Calculated properties

Ta<sub>3</sub>Mo<sub>3</sub>Pt<sub>2</sub> [R32, #155] by SG4 (remark: doubtful) => energy of mixing from Mo3Pt and Ta3Pt in the Pm-3n structure -45.73 meV/atom